Calculated properties

With r2SCAN, we obtain for the (100) surface plane of vanadium monoxide (P4/nmm, no. 129) (film thickness 7.0 Å) a work function φ of 3.56 eV. With LDA, we obtain for a free-standing 2D crystal of C2 F3 Sc4 a work function φ of 4.40 eV. Calculations on the (110) surface plane of Co1 Ga4 Sc5 (P4/mmm, no. 123) (film thickness 4.5 Å) with r2SCAN yield a work function φ of 3.43 eV. With PBEsol, we obtain for a (101) film of Ir3Si (about 11 Å thick) a work function φ of 5.16 eV. With r²SCAN+rVV10, we obtain for the (11-20) surface of Hf2PdNi3Al2 (P3m1) (6.1 Å film) a work function φ of 4.53 eV. With r²SCAN+SOC, we obtain for the (001) surface plane of As1 Hf1 (Cmcm, no. 63) (film thickness 10.9 Å) a work function φ of 3.12 eV. With PBEsol, we obtain for a (110) slab of Ge1 Si5 W3 (approx. thickness 9 Å, Sn instead of the outermost Ge) a work function φ of 4.36 eV. With r²SCAN+D3(BJ)-ATM, we obtain for a free-standing 2D crystal of Hf1 Nb1 S8 Sn2 a work function φ of 5.75 eV. Calculations on the (010) surface of Au2Ag6Sb (Immm) (13.0 Å film) with r2SCAN yield a work function φ of 4.10 eV. With rVV10+SOC, we obtain for a (111) slab of vanadium (approx. thickness 8 Å, Ti instead of the outermost V) a work function φ of 3.35 eV. Calculations on the (010) surface plane of Co2 Fe1 Sb2 Sc1 (Pmn21, no. 31) (film thickness 8.2 Å) with BEEF-vdW yield a work function φ of 4.03 eV. With HSE06, we obtain for the (10-11) surface plane of hcp aluminum (film thickness 10.9 Å) a work function φ of 4.12 eV. In the lab, Al (phase not stated) shows a work function of 4.3 eV (typical value, very clean surface). Calculations on the (100) surface of Mg4AgCu (I422) (9.7 Å film) with HISS yield a work function φ of 3.51 eV. Calculations on the (10-10) surface of Nb2Co3Sn (P63/mmc) (4.3 Å film) with PBEsol yield a work function φ of 4.38 eV. Calculations on the (010) surface plane of Ta1 W3 (Immm, no. 71) (film thickness 4.5 Å) with r²SCAN+rVV10 yield a work function φ of 4.73 eV. Calculations on the (001) surface plane of Pd1 Sc1 Y1 (Pnma, no. 62) (film thickness 12.5 Å) with MS1 yield a work function φ of 2.75 eV. With GAM, we obtain for the (101) surface plane of Co1 Ir1 Ti4 (P4/mmm, no. 123) (film thickness 11.5 Å) a work function φ of 3.15 eV. Calculations on the (10-10) surface plane of Ag1 In3 Ir2 Y3 (P-62m, no. 189) (film thickness 6.6 Å) with PBEsol yield a work function φ of 3.28 eV. Calculations on the (110) surface of SrCuMnSe3 (Cmcm) (11.2 Å film) with r2SCAN yield a work function φ of 4.50 eV. Calculations on the (100) surface plane of Mo1 Pd8 (I4/mmm, no. 139) (film thickness 8.2 Å) with TM yield a work function φ of 4.90 eV. Calculations on the (110) surface of Ru4AuAl5 (P4/mmm) (8.6 Å film) with r2SCAN yield a work function φ of 4.80 eV. With GAM, we obtain for the (010) surface plane of Al6 Cu5 Rh1 (Cmmm, no. 65) (film thickness 12.6 Å) a work function φ of 4.56 eV. Calculations on the (101) surface plane of Au1 Ir2 Si2 (I4/mmm, no. 139) (film thickness 3.5 Å) with PBEsol (remark: doubtful) yield a work function φ of 4.57 eV. With rev-vdW-DF2, we obtain for a free-standing 2D crystal of 2H-vanadium disulfide (4L) a work function φ of 6.19 eV. With vdW-DF3-opt1, we obtain for the (11-20) surface of Ni2AgIn2 (P3m1) (8.6 Å film) a work function φ of 4.57 eV. Calculations on the (100) surface plane of Mo2 N3 Ti2 (I4/mmm, no. 139) (film thickness 8.4 Å) with PBEsol yield a work function φ of 3.47 eV. Calculations on the (110) surface plane of Heusler NbCo2Ga (film thickness 6.2 Å) with r2SCAN (remark: doubtful) yield a work function φ of 4.39 eV. Calculations on the (10-10) surface plane of Cu2 Sn1 Zr1 (P63/mmc, no. 194) (film thickness 11.1 Å) with HSE06 yield a work function φ of 3.38 eV. With r2SCAN, we obtain for the (10-10) surface plane of Al1 Sb2 Sr6 (P-62m, no. 189) (film thickness 7.5 Å) a work function φ of 2.54 eV. Calculations on the (100) surface of SbTeSe (C2/m) (12.5 Å film) with r2SCAN yield a work function φ of 5.47 eV. With r²SCAN+SOC, we obtain for the (001) surface plane of Pd4 Ti4 Zn1 (I4/mmm, no. 139) (film thickness 3.8 Å) a work function φ of 3.92 eV. Calculations on a (10-10) slab of Ag6 Sn1 Sr2 (thickness: approx. 10 Å, indexing: ordered cell, substitution: Cu for outermost Ag) with HSE06 yield a work function φ of 2.85 eV.